First-principles data

When the reaction RhBr3(g) + e⁻ → RhBr2⁺(g) + Br⁻(g) + e⁻ is calculated with PBE0-D3(BJ)//ωB97X-D3(BJ) (remark: not checked against measurements; a ground state's spin is unsure), the thermochemical reaction threshold ΔE(0 K) is 7.99 eV.